Computed values

We ran optB86b-vdW on W7Mo (space group R-3m) and found that its electronic density of states near the Fermi level (within about 0.4 eV) is 0.568 states/eV per atom.
When an Ag-on-Ta substitution (3-fold site) in ε-tantalum mononitride (space group No. 189) (with 16.7% silver) is calculated with HISS, the electronic density of states near the Fermi level (within about 0.4 eV) is 0.224 states/eV per atom.
We ran GGA-PBEsol on a neutral As-on-C antisite (next to 6 Zr) in ZrNbCAs (space group P-3m1) (32-atom cell) and found that its electronic density of states near the Fermi level (within about 0.4 eV) is 0.252 states/eV per atom.
We ran rev-vdW-DF2 on Ta$_{3}$WS$_{7}$Se (space group No. 8) and found that its electronic density of states near the Fermi level (within about 0.4 eV) is 0.505 states/eV per atom.
We ran DFT-LDA on V$_{8}$Al$_{4}$CN$_{3}$ (space group No. 164) and found that its electronic density of states near the Fermi level (within about 0.4 eV) is 0.669 states/eV per atom.
We ran GGA-PBEsol on a Ru-on-Fe substitution in FePd$_{6}$In (space group No. 123) (site fraction 1/4) and found that its electronic density of states near the Fermi level (within about 0.4 eV) is 0.831 states/eV per atom, its spin polarisation near the Fermi level is -16.56 %, its M$_{tot}$ per cell is 15.24 μB and its largest single-site spin moment (m$_{max}$) is 3.347 μB.
We ran GGA-PBEsol on the neutral Sb vacancy in Au$_{5}$SiSb (space group No. 123) (calculated in a cell of 28 atoms) and found that its electronic density of states near the Fermi level (within about 0.4 eV) is 0.308 states/eV per atom.
When Cu substituting for Ir in IrRh (space group R-3m) (1 in 16) is calculated with GGA-PBEsol, the electronic density of states near the Fermi level (within about 0.4 eV) is 1.109 states/eV per atom.